Calculated properties

r²SCAN + Boltzmann transport with a constant relaxation time run on Mo2SbS2 (space group P2_1/m, no. 11), geometry optimized at the r²SCAN level, axis convention b < a < c (remark: this method missed its lab check on Hall coefficients for a constant mean free path; so anisotropic that a polycrystal's value can lie far from the mean) finished: direction-averaged initial slope dρ_H/dB of the ordinary Hall resistivity at 295 K (negative if electron-like) = 1.90 ×10⁻¹⁰ m³/C
r²SCAN with spin–orbit coupling + Boltzmann transport with a constant mean free path run on jacutingaite (HgPt2Se3), r²SCAN geometry (remark: the same calculation in r2SCAN missed its lab check) finished: ordinary Hall coefficient for B ∥ a and ωcτ ≪ 1 at 295 K (RH < 0 for electrons) = -19.1 ×10⁻¹⁰ m³/C, low-field ordinary Hall coefficient RH at 295 K for B ∥ c = -40.2 ×10⁻¹⁰ m³/C, direction-averaged initial slope dρ_H/dB of the ordinary Hall resistivity at 295 K (negative if electron-like) = -26.1 ×10⁻¹⁰ m³/C
LAK + Boltzmann transport with a constant mean free path run on intermetallic SrPt2Cd4 (space group P4_2/mnm, no. 136), r²SCAN geometry (remark: the same calculation in r2SCAN missed its lab check; a component's sign depends on the scattering that is assumed) finished: ordinary Hall coefficient for B ∥ a and ωcτ ≪ 1 at 295 K (RH < 0 for electrons) = 0.640 ×10⁻¹⁰ m³/C, low-field ordinary Hall coefficient RH at 295 K for B ∥ c = -0.023 ×10⁻¹⁰ m³/C, direction-averaged initial slope dρ_H/dB of the ordinary Hall resistivity at 295 K (negative if electron-like) = 0.419 ×10⁻¹⁰ m³/C
LAK + Boltzmann transport with a constant mean free path run on La3Al11 (space group Immm), r2SCAN structure, axes a < b < c (remark: the same calculation in r2SCAN missed its lab check; the mean Hall coefficient's sign depends on the scattering that is assumed) finished: ordinary Hall coefficient for B ∥ a and ωcτ ≪ 1 at 295 K (RH < 0 for electrons) = -1.84 ×10⁻¹⁰ m³/C, low-field ordinary Hall constant at 295 K for a field applied along the b direction (positive if hole-like) = -0.483 ×10⁻¹⁰ m³/C, low-field ordinary Hall coefficient RH at 295 K for B ∥ c = 1.23 ×10⁻¹⁰ m³/C, direction-averaged initial slope dρ_H/dB of the ordinary Hall resistivity at 295 K (negative if electron-like) = -0.362 ×10⁻¹⁰ m³/C
LAK + Boltzmann transport with a constant mean free path run on intermetallic Y5Pd2In4 (space group Pbam, no. 55), relaxed using the r2SCAN functional, c the shortest axis and b the longest (remark: the same calculation in r2SCAN missed its lab check; a component's sign depends on the scattering that is assumed; so anisotropic that a polycrystal's value can lie far from the mean) finished: ordinary Hall coefficient for B ∥ a and ωcτ ≪ 1 at 295 K (RH < 0 for electrons) = -4.13 ×10⁻¹⁰ m³/C, low-field ordinary Hall constant at 295 K for a field applied along the b direction (positive if hole-like) = 0.348 ×10⁻¹⁰ m³/C, low-field ordinary Hall coefficient RH at 295 K for B ∥ c = -4.82 ×10⁻¹⁰ m³/C, direction-averaged initial slope dρ_H/dB of the ordinary Hall resistivity at 295 K (negative if electron-like) = -2.87 ×10⁻¹⁰ m³/C
r²SCAN with spin–orbit coupling + Boltzmann transport with a constant relaxation time run on intermetallic Lu3Pd4 (space group R-3, no. 148), r²SCAN geometry (remark: the same calculation in r2SCAN missed its lab check on Hall coefficients for a constant mean free path; the mean Hall coefficient's sign depends on the scattering that is assumed) finished: ordinary Hall coefficient for B ∥ a and ωcτ ≪ 1 at 295 K (RH < 0 for electrons) = -1.11 ×10⁻¹⁰ m³/C, low-field ordinary Hall coefficient RH at 295 K for B ∥ c = -1.45 ×10⁻¹⁰ m³/C, direction-averaged initial slope dρ_H/dB of the ordinary Hall resistivity at 295 K (negative if electron-like) = -1.22 ×10⁻¹⁰ m³/C
LAK + Boltzmann transport with a constant mean free path run on C40 NbSi2, r²SCAN geometry (remark: the same calculation in r2SCAN missed its lab check; the mean Hall coefficient's sign depends on the scattering that is assumed) finished: ordinary Hall coefficient for B ∥ a and ωcτ ≪ 1 at 295 K (RH < 0 for electrons) = 1.07 ×10⁻¹⁰ m³/C, low-field ordinary Hall coefficient RH at 295 K for B ∥ c = 5.01 ×10⁻¹⁰ m³/C, direction-averaged initial slope dρ_H/dB of the ordinary Hall resistivity at 295 K (negative if electron-like) = 2.38 ×10⁻¹⁰ m³/C
HSE06 + Boltzmann transport with a constant mean free path run on Zr5Sn3Si (zirconium tin silicide) (space group P6_3/mcm, no. 193), r²SCAN geometry (remark: the same calculation in r2SCAN missed its lab check; so anisotropic that a polycrystal's value can lie far from the mean) finished: ordinary Hall coefficient for B ∥ a and ωcτ ≪ 1 at 295 K (RH < 0 for electrons) = -0.444 ×10⁻¹⁰ m³/C, low-field ordinary Hall coefficient RH at 295 K for B ∥ c = -3.60 ×10⁻¹⁰ m³/C, direction-averaged initial slope dρ_H/dB of the ordinary Hall resistivity at 295 K (negative if electron-like) = -1.50 ×10⁻¹⁰ m³/C
r²SCAN + Boltzmann transport with a constant mean free path run on intermetallic LaRh (space group Cmcm, no. 63), relaxed using the r2SCAN functional, a the shortest axis and b the longest (remark: this method missed its lab check; the bands' parts of the mean Hall coefficient nearly cancel, so unequal scattering could change even its sign) finished: ordinary Hall coefficient for B ∥ a and ωcτ ≪ 1 at 295 K (RH < 0 for electrons) = -6.42 ×10⁻¹⁰ m³/C, low-field ordinary Hall constant at 295 K for a field applied along the b direction (positive if hole-like) = 15.1 ×10⁻¹⁰ m³/C, low-field ordinary Hall coefficient RH at 295 K for B ∥ c = -23.6 ×10⁻¹⁰ m³/C, direction-averaged initial slope dρ_H/dB of the ordinary Hall resistivity at 295 K (negative if electron-like) = -4.98 ×10⁻¹⁰ m³/C
r²SCAN + Boltzmann transport with a constant relaxation time run on AlB2-type BaGa2, r²SCAN geometry (remark: this method missed its lab check on Hall coefficients for a constant mean free path; the mean Hall coefficient's sign depends on the scattering that is assumed; so anisotropic that a polycrystal's value can lie far from the mean) finished: ordinary Hall coefficient for B ∥ a and ωcτ ≪ 1 at 295 K (RH < 0 for electrons) = -11.4 ×10⁻¹⁰ m³/C, low-field ordinary Hall coefficient RH at 295 K for B ∥ c = 36.8 ×10⁻¹⁰ m³/C, direction-averaged initial slope dρ_H/dB of the ordinary Hall resistivity at 295 K (negative if electron-like) = 4.68 ×10⁻¹⁰ m³/C
PBEsol + Boltzmann transport with a constant mean free path run on LaPd2Ge2 (lanthanum palladium germanide) (space group I4/mmm, no. 139), r²SCAN geometry (remark: the same calculation in r2SCAN missed its lab check) finished: ordinary Hall coefficient for B ∥ a and ωcτ ≪ 1 at 295 K (RH < 0 for electrons) = 1.65 ×10⁻¹⁰ m³/C, low-field ordinary Hall coefficient RH at 295 K for B ∥ c = -1.40 ×10⁻¹⁰ m³/C, direction-averaged initial slope dρ_H/dB of the ordinary Hall resistivity at 295 K (negative if electron-like) = 0.631 ×10⁻¹⁰ m³/C
LAK + Boltzmann transport with a constant relaxation time run on Zr3As2 (zirconium arsenide) (space group Pnma, no. 62), r2SCAN-optimized geometry with lattice parameters b < c < a (remark: the same calculation in r2SCAN missed its lab check on Hall coefficients for a constant mean free path; a component's sign depends on the scattering that is assumed) finished: ordinary Hall coefficient for B ∥ a and ωcτ ≪ 1 at 295 K (RH < 0 for electrons) = -6.55 ×10⁻¹⁰ m³/C, low-field ordinary Hall constant at 295 K for a field applied along the b direction (positive if hole-like) = -36.0 ×10⁻¹⁰ m³/C, low-field ordinary Hall coefficient RH at 295 K for B ∥ c = 5.74 ×10⁻¹⁰ m³/C, direction-averaged initial slope dρ_H/dB of the ordinary Hall resistivity at 295 K (negative if electron-like) = -12.3 ×10⁻¹⁰ m³/C
r²SCAN + Boltzmann transport with a constant mean free path run on Hf3Cu4Ge2 (hafnium copper germanide) (space group P-62m, no. 189), r²SCAN geometry (remark: this method missed its lab check) finished: ordinary Hall coefficient for B ∥ a and ωcτ ≪ 1 at 295 K (RH < 0 for electrons) = -6.67 ×10⁻¹⁰ m³/C, low-field ordinary Hall coefficient RH at 295 K for B ∥ c = 0.248 ×10⁻¹⁰ m³/C, direction-averaged initial slope dρ_H/dB of the ordinary Hall resistivity at 295 K (negative if electron-like) = -4.36 ×10⁻¹⁰ m³/C
LAK + Boltzmann transport with a constant relaxation time run on Y3GaC (yttrium gallium carbide) (space group Pm-3m, no. 221), r²SCAN geometry (remark: the same calculation in r2SCAN missed its lab check on Hall coefficients for a constant mean free path; its Fermi surface is small, so slight doping could change this greatly) finished: weak-field ordinary Hall coefficient at 295 K = -236 ×10⁻¹⁰ m³/C
r²SCAN + Boltzmann transport with a constant mean free path run on intermetallic Hf2Cd (space group I4/mmm, no. 139), r²SCAN geometry (remark: this method missed its lab check; a component's sign depends on the scattering that is assumed) finished: ordinary Hall coefficient for B ∥ a and ωcτ ≪ 1 at 295 K (RH < 0 for electrons) = 8.99 ×10⁻¹⁰ m³/C, low-field ordinary Hall coefficient RH at 295 K for B ∥ c = -2.94 ×10⁻¹⁰ m³/C, direction-averaged initial slope dρ_H/dB of the ordinary Hall resistivity at 295 K (negative if electron-like) = 5.01 ×10⁻¹⁰ m³/C
r²SCAN + Boltzmann transport with a constant mean free path run on Zr2PbC MAX phase, r²SCAN geometry (remark: this method missed its lab check; so anisotropic that a polycrystal's value can lie far from the mean) finished: ordinary Hall coefficient for B ∥ a and ωcτ ≪ 1 at 295 K (RH < 0 for electrons) = -3.10 ×10⁻¹⁰ m³/C, low-field ordinary Hall coefficient RH at 295 K for B ∥ c = -2.01 ×10⁻¹⁰ m³/C, direction-averaged initial slope dρ_H/dB of the ordinary Hall resistivity at 295 K (negative if electron-like) = -2.74 ×10⁻¹⁰ m³/C
HSE06 + Boltzmann transport with a constant mean free path run on Cr3Si-type Nb3Pt, r²SCAN geometry (remark: the same calculation in r2SCAN missed its lab check; the lattice has imaginary phonons at 295 K in one or more functionals; the mean Hall coefficient's sign depends on the scattering that is assumed) finished: weak-field ordinary Hall coefficient at 295 K = -0.055 ×10⁻¹⁰ m³/C
HSE06 + Boltzmann transport with a constant mean free path run on ScOsGe (scandium osmium germanide) (space group P-62m, no. 189), r²SCAN geometry (remark: the same calculation in r2SCAN missed its lab check; a component's sign depends on the scattering that is assumed; may not be converged; so anisotropic that a polycrystal's value can lie far from the mean; numerically unsure, as it hardly conducts in one direction) finished: ordinary Hall coefficient for B ∥ a and ωcτ ≪ 1 at 295 K (RH < 0 for electrons) = -0.626 ×10⁻¹⁰ m³/C, low-field ordinary Hall coefficient RH at 295 K for B ∥ c = 67.3 ×10⁻¹⁰ m³/C, direction-averaged initial slope dρ_H/dB of the ordinary Hall resistivity at 295 K (negative if electron-like) = 22.0 ×10⁻¹⁰ m³/C
RPBE + Boltzmann transport with electron-phonon scattering run on intermetallic TiFe (space group Pm-3m, no. 221) (remark: the same calculation in r2SCAN missed its lab check on Hall coefficients for a constant mean free path) finished: weak-field ordinary Hall coefficient at 295 K = 13.9 ×10⁻¹⁰ m³/C, phonon-limited Hall mobility μH at 295 K = 170 cm²/(V s)
r²SCAN + Boltzmann transport with a constant mean free path run on SrRu2As2 (strontium ruthenium arsenide) (space group I4/mmm, no. 139), r²SCAN geometry (remark: this method missed its lab check; the mean Hall coefficient's sign depends on the scattering that is assumed; the bands' parts of the mean Hall coefficient nearly cancel, so unequal scattering could change even its sign) finished: ordinary Hall coefficient for B ∥ a and ωcτ ≪ 1 at 295 K (RH < 0 for electrons) = 4.80 ×10⁻¹⁰ m³/C, low-field ordinary Hall coefficient RH at 295 K for B ∥ c = -6.14 ×10⁻¹⁰ m³/C, direction-averaged initial slope dρ_H/dB of the ordinary Hall resistivity at 295 K (negative if electron-like) = 1.16 ×10⁻¹⁰ m³/C
r²SCAN + Boltzmann transport with a constant mean free path run on Rh3Bi2S2 (rhodium bismuth sulfide) (space group C2/m, no. 12), structure relaxed with r2SCAN, axes chosen so that a > b > c (remark: this method missed its lab check; a component's sign depends on the scattering that is assumed; the bands' parts of the mean Hall coefficient nearly cancel, so unequal scattering could change even its sign; so anisotropic that a polycrystal's value can lie far from the mean) finished: direction-averaged initial slope dρ_H/dB of the ordinary Hall resistivity at 295 K (negative if electron-like) = -3.03 ×10⁻¹⁰ m³/C
LAK + Boltzmann transport with a constant relaxation time run on MgPt5As (magnesium platinum arsenide) (space group P4/mmm, no. 123), r²SCAN geometry (remark: the same calculation in r2SCAN missed its lab check on Hall coefficients for a constant mean free path) finished: ordinary Hall coefficient for B ∥ a and ωcτ ≪ 1 at 295 K (RH < 0 for electrons) = 4.09 ×10⁻¹⁰ m³/C, low-field ordinary Hall coefficient RH at 295 K for B ∥ c = 1.79 ×10⁻¹⁰ m³/C, direction-averaged initial slope dρ_H/dB of the ordinary Hall resistivity at 295 K (negative if electron-like) = 3.32 ×10⁻¹⁰ m³/C
PBEsol + Boltzmann transport with a constant mean free path run on LaPd2Si2 (lanthanum palladium silicide) (space group I4/mmm, no. 139), r²SCAN geometry (remark: the same calculation in r2SCAN missed its lab check) finished: ordinary Hall coefficient for B ∥ a and ωcτ ≪ 1 at 295 K (RH < 0 for electrons) = 1.60 ×10⁻¹⁰ m³/C, low-field ordinary Hall coefficient RH at 295 K for B ∥ c = -1.20 ×10⁻¹⁰ m³/C, direction-averaged initial slope dρ_H/dB of the ordinary Hall resistivity at 295 K (negative if electron-like) = 0.670 ×10⁻¹⁰ m³/C
RPBE + Boltzmann transport with electron-phonon scattering run on L12 NbZn3 (remark: the same calculation in r2SCAN missed its lab check on Hall coefficients for a constant mean free path; may not be converged) finished: weak-field ordinary Hall coefficient at 295 K = 0.063 ×10⁻¹⁰ m³/C, phonon-limited Hall mobility μH at 295 K = 0.51 cm²/(V s)
r²SCAN + Boltzmann transport with a constant mean free path run on LaI2 (space group I4/mmm), r2SCAN structure (remark: this method missed its lab check; without dispersion, so weakly bound layers or chains may lie too far apart; the mean Hall coefficient's sign depends on the scattering that is assumed; so anisotropic that a polycrystal's value can lie far from the mean; numerically unsure, as it hardly conducts in one direction) finished: ordinary Hall coefficient for B ∥ a and ωcτ ≪ 1 at 295 K (RH < 0 for electrons) = 4.23 ×10⁻¹⁰ m³/C, low-field ordinary Hall coefficient RH at 295 K for B ∥ c = 6.25 ×10⁻¹⁰ m³/C, direction-averaged initial slope dρ_H/dB of the ordinary Hall resistivity at 295 K (negative if electron-like) = 4.90 ×10⁻¹⁰ m³/C
r²SCAN + Boltzmann transport with a constant mean free path run on intermetallic LiMgPdSn (space group F-43m, no. 216), r²SCAN geometry (remark: this method missed its lab check) finished: weak-field ordinary Hall coefficient at 295 K = 2.54 ×10⁻¹⁰ m³/C
HSE06 + Boltzmann transport with a constant mean free path run on Nb2CAs MAX phase (space group P6_3/mmc, no. 194), r²SCAN geometry (remark: the same calculation in r2SCAN missed its lab check) finished: ordinary Hall coefficient for B ∥ a and ωcτ ≪ 1 at 295 K (RH < 0 for electrons) = -0.214 ×10⁻¹⁰ m³/C, low-field ordinary Hall coefficient RH at 295 K for B ∥ c = -1.89 ×10⁻¹⁰ m³/C, direction-averaged initial slope dρ_H/dB of the ordinary Hall resistivity at 295 K (negative if electron-like) = -0.772 ×10⁻¹⁰ m³/C
r²SCAN with spin–orbit coupling + Boltzmann transport with a constant mean free path run on L12 Cu3Au (space group Pm-3m, no. 221), r²SCAN geometry (remark: the same calculation in r2SCAN missed its lab check; the mean Hall coefficient's sign depends on the scattering that is assumed) finished: weak-field ordinary Hall coefficient at 295 K = -0.090 ×10⁻¹⁰ m³/C
PBEsol + Boltzmann transport with a constant relaxation time run on intermetallic ZrPt (space group Cmcm, no. 63), relaxed using the r2SCAN functional, a the shortest axis and b the longest (remark: the same calculation in r2SCAN missed its lab check on Hall coefficients for a constant mean free path; the lattice has imaginary phonons at 295 K in one or more functionals) finished: ordinary Hall coefficient for B ∥ a and ωcτ ≪ 1 at 295 K (RH < 0 for electrons) = -3.81 ×10⁻¹⁰ m³/C, low-field ordinary Hall constant at 295 K for a field applied along the b direction (positive if hole-like) = -3.42 ×10⁻¹⁰ m³/C, low-field ordinary Hall coefficient RH at 295 K for B ∥ c = -1.86 ×10⁻¹⁰ m³/C, direction-averaged initial slope dρ_H/dB of the ordinary Hall resistivity at 295 K (negative if electron-like) = -3.03 ×10⁻¹⁰ m³/C
r²SCAN + Boltzmann transport with a constant mean free path run on Rh3Pb2Se2 (rhodium lead selenide) (space group R-3m, no. 166), r²SCAN geometry (remark: this method missed its lab check; the mean Hall coefficient's sign depends on the scattering that is assumed) finished: ordinary Hall coefficient for B ∥ a and ωcτ ≪ 1 at 295 K (RH < 0 for electrons) = -2.75 ×10⁻¹⁰ m³/C, low-field ordinary Hall coefficient RH at 295 K for B ∥ c = 0.278 ×10⁻¹⁰ m³/C, direction-averaged initial slope dρ_H/dB of the ordinary Hall resistivity at 295 K (negative if electron-like) = -1.74 ×10⁻¹⁰ m³/C
HSE06 + Boltzmann transport with a constant relaxation time run on TiAs (space group P63/mmc), r2SCAN structure (remark: the same calculation in r2SCAN missed its lab check on Hall coefficients for a constant mean free path) finished: ordinary Hall coefficient for B ∥ a and ωcτ ≪ 1 at 295 K (RH < 0 for electrons) = -0.198 ×10⁻¹⁰ m³/C, low-field ordinary Hall coefficient RH at 295 K for B ∥ c = -2.98 ×10⁻¹⁰ m³/C, direction-averaged initial slope dρ_H/dB of the ordinary Hall resistivity at 295 K (negative if electron-like) = -1.12 ×10⁻¹⁰ m³/C
PBEsol + Boltzmann transport with a constant mean free path run on LuIr3B2 (lutetium iridium boride) (space group P6/mmm, no. 191), r²SCAN geometry (remark: the same calculation in r2SCAN missed its lab check; the mean Hall coefficient's sign depends on the scattering that is assumed; so anisotropic that a polycrystal's value can lie far from the mean) finished: ordinary Hall coefficient for B ∥ a and ωcτ ≪ 1 at 295 K (RH < 0 for electrons) = 0.975 ×10⁻¹⁰ m³/C, low-field ordinary Hall coefficient RH at 295 K for B ∥ c = -6.83 ×10⁻¹⁰ m³/C, direction-averaged initial slope dρ_H/dB of the ordinary Hall resistivity at 295 K (negative if electron-like) = -1.63 ×10⁻¹⁰ m³/C